DFT results

Crystal	Symmetry	System	Theory	Result
Mo3Rh5	Amm2	substitutional Mn impurity at the Mo site (site 3 of 3), 1 of 12 replaced	vdW-DF2	density of states within about 0.4 eV of the Fermi level 0.858 states/eV per atom; spin polarisation near the Fermi level 1.27 %; net spin moment of the cell 1.819 μB; largest spin moment on one atom 2.533 μB
CrMo3B4	Cm	-	OFR2	density of states within about 0.4 eV of the Fermi level 0.515 states/eV per atom
AISe (AgInSe2)	R-3m	substitutional Pb impurity at the Ag site, 25% Pb substitution	PBEsol	density of states within about 0.4 eV of the Fermi level 0.164 states/eV per atom
PtCuTe4	P2/m	-	HSE06	density of states within about 0.4 eV of the Fermi level 0.367 states/eV per atom
HfGeSe4	I4_1/a	-	TASK	density of states within about 0.4 eV of the Fermi level 0.172 states/eV per atom
Ir3Rh3TiAl	Fmmm	-	vdW-DF3-opt1	density of states within about 0.4 eV of the Fermi level 0.822 states/eV per atom
Ta5Nb5C2N3	P3m1	Ge substituting for C (site 1 of 2), 25% Ge	r2SCAN	density of states within about 0.4 eV of the Fermi level 0.436 states/eV per atom
TiNi6Ge	P4/mmm	neutral Ge vacancy, periodic cell with 32 atoms	optB88-vdW	density of states within about 0.4 eV of the Fermi level 0.844 states/eV per atom
TiPt7	C2/m	-	LDA	density of states within about 0.4 eV of the Fermi level 0.847 states/eV per atom
TiSn2PtSe8	P1	neutral Se vacancy (site 7 of 8), 24-atom cell	rVV10	density of states within about 0.4 eV of the Fermi level 0.403 states/eV per atom
Si4C3Ge	Amm2	substitutional As impurity at the Ge site, 1 of 4 replaced	r2SCAN	density of states within about 0.4 eV of the Fermi level 0.097 states/eV per atom
NiPtCu6	P4/mmm	-	BEEF-vdW	density of states within about 0.4 eV of the Fermi level 0.586 states/eV per atom